| Compound | Symmetry | Case | Method | Remark | DOS near EF (about ±0.4 eV) [states/eV per atom] |
|---|---|---|---|---|---|
| Y3Zr3TaN8 | R-3m | neutral Y interstitial, 60-atom cell | hybrid DFT (HSE06) | doubtful | 0.122 |
| Sc2PBi | R-3m | neutral O interstitial, 28-atom cell | DFT (r2SCAN) | - | 0.397 |
| rhombohedral Hf₆CN₅ | R3̄ | neutral point defect C_N (site 2 of 3), 48-site supercell | DFT-PBEsol | - | 0.231 |
| orthorhombic La₄Cu₃S₄O₄ | Fmm2 | neutral point defect V_O (site 1 of 2), 30-site supercell | HISS | - | 0.000 |
| Sc4Pt2NiZn | R-3m | Zr substituting for Sc (14-fold site), 1 in 16 | DFT (r2SCAN) | - | 0.639 |
| MgZn2-type KAg₂ | - | point defect Hf_K, 1/12 substitution | SCAN+rVV10 | - | 0.366 |
| CdI2-type palladium ditelluride | - | point defect Al_Pd, 1/9 substitution | rev-vdW-DF2 | - | 0.475 |
| A15 Nb₃Te | - | point defect Y_Nb, 1/24 substitution | r²SCAN+rVV10 | - | 0.484 |